{"compound": "orthorhombic Cu3WO5", "space_group": "#47", "method": "r2SCAN+U", "magnetic moment per atom [μB/atom]": 0.00}
{"compound": "orthorhombic Nb3Mn6GaGe2", "space_group": "#71", "method": "DFT-r2SCAN", "B0 [GPa]": 121}
{"compound": "monoclinic MgGaAt5", "space_group": "#12", "method": "r2SCAN+rVV10", "magnetic moment per atom [μB/atom]": 0.00}
{"compound": "Cr3PoTe3", "space_group": "Cm", "method": "DFT-r2SCAN", "largest atomic magnetic moment [Bohr magnetons]": 3.60, "net magnetization [T]": 0.65, "magnitude of the spin polarization at the Fermi level [%]": 97, "energy of the lowest non-ferromagnetic order relative to the ferromagnetic state [meV per magnetic atom]": 27}